Crystal, Space group, Case, Functional, Remark, Result
the gas-phase dissociative electron attachment e⁻ + PdCp(NH2) → Pd(NH2) + Cp⁻, -, -, PBE0-D3(BJ)//ωB97X-D3(BJ), not checked against measurements, thermodynamic threshold energy at 0 K 0.48 eV
OH⁺ + Sb + 2e⁻ fragmentation channel of gas-phase Sb(OH) under electron ionization, -, -, PBE0-D3(BJ)//ωB97X-D3(BJ), not checked against measurements, thermodynamic threshold energy at 0 K 15.95 eV
low-density non-crystalline InGaZnO4 (mass density 4.75 g/cm³), -, "Ga atom (bonded to 4 O at 1.85 to 1.88 Å) (the lower in coupling of 2 such), defect-free, melt-quenched sample 6", LAK on r2SCAN geometries, such values missed their lab check; a learned potential made the glass, ⁷¹Ga NMR quadrupolar coupling parameter C_Q 10.0 MHz
amorphous SiO2 with 4.1 OH per nm², -, "reaction O-[C3H9Si]* + ZnEt2 → O-ZnEt* + [C3H9Si]Et (ZnEt2 = diethylzinc) at a full inhibitor layer of (dimethylamino)trimethylsilane (bound by SiMe3(NMe2) + H* → SiC3H9* + C2H7N; 2.8 per nm²), 1.45 nm² cell", HSE06-D3(BJ)//r2SCAN+rVV10, not checked against measurements; one patch of a glass that a learned potential made; the slab has a lower form, "apparent barrier (transition state vs. separated reactants) 1.53 eV; activation barrier from the adsorbed state 2.11 eV; reaction energy before product desorption, relative to the separated reactants -0.46 eV; E(separated products) − E(separated reactants) 0.15 eV"
fluorinated silicate glass (SiOF) containing 7 at.% F (Si36F8O68 cell), -, "reaction Si-O + H2 → Si-H + H-O of one molecule with one Si-O bond, at the bond with the lowest TS energy found", rev-vdW-DF2 on r2SCAN+rVV10 geometries, "barely checked against measurements; the glass is a bond-switching model; probably about 0.2 eV too low, to judge by coupled cluster on molecules", E_act with respect to the molecule's most favorable state next to the bond 2.08 eV
the gas-phase dissociative ionization e⁻ + HO2 → O2⁺ + H + 2 e⁻, -, parent molecule: hydroperoxyl radical, r2SCAN-D4//ωB97X-D3(BJ), not checked against measurements, thermodynamic threshold energy at 0 K 14.33 eV
CF3CH2OH adsorbed on the hydroxylated α-Al2O3 (0001) surface (15.3 bridging OH nm⁻²), -, "coverage 0.73 × 10¹⁴ cm⁻², molecular state", r2SCAN+rVV10, -, net charge of the adsorbed species by Bader partitioning -0.06 e; vacuum level shift upon adsorption 0.49 eV
Si(001)-(2×1) with all other surface sites capped by Cl, -, "reaction AsCl3(g) → AsCl2* + Cl* (dissociative adsorption) at the two atoms of one dimer (bare Si and bare Si), slab model with a 2.36 nm² lateral cell", HSE06-D3(BJ)//r2SCAN+rVV10 with a ωB97M-V cluster correction, not checked against measurements, "reaction energy ΔE, separated reactants → product -2.94 eV"
dissociation step *SiH2OH → *SiH2 + *OH on the (10-15) facet of Ru, -, -, rev-vdW-DF2, "this method missed its lab check; a bond is so stretched that an adsorbate may be little more than its pieces; the barrier may be far too high, as the path may not begin at the reactant's lowest pose", forward activation barrier from the adsorbed reactant 1.02 eV
HiPr-amd adsorbed on Co/Si-terminated CoSi2(110), -, "HiPr-amd: N,N'-diisopropylacetamidine", r2SCAN+rVV10//rev-vdW-DF2, the same calculation in rev-vdW-DF2 missed its lab check on binding energies, "ΔG of adsorption at 200 °C and a pressure of 10 Pa, harmonic adsorbate model -0.43 eV; ΔG of adsorption at 300 °C and a pressure of 10 Pa, harmonic adsorbate model -0.09 eV; ΔG of adsorption at 400 °C and a pressure of 10 Pa, harmonic adsorbate model 0.24 eV"
one added water molecule (whole or as two hydroxyls) in amorphous In-Ga oxide (In:Ga = 1:2), -, "at a site beside a void where it rests at charge 0 as two hydroxyls, with O bonded to Ga at 1.84 Å, Ga at 1.94 Å, and O bonded to Ga at 1.93 Å, Ga at 2.01 Å, Fermi level at the conduction band minimum, against water vapour", DD-PBE0, "a learned potential made the glass; not checked against measurements, and a related check on crystals missed; without dispersion; one site in one model", "defect formation energy, q = 0 -1.10 eV"
4H-SiC, P63mc, "zinc on the carbon site, 4H polytype, hexagonal carbon site, q = +1, 3 unpaired spins", PBEsol (partly with r2SCAN force constants) + T-matrix, "not checked against measurements; the defect's scattering is probably a little low; a weak resonance can come from the cell's size; leaves out scattering by the defect's spin or reorientation; from a small supercell, whose images affect the defect strongly", resonance frequency for phonon scattering 3.8 THz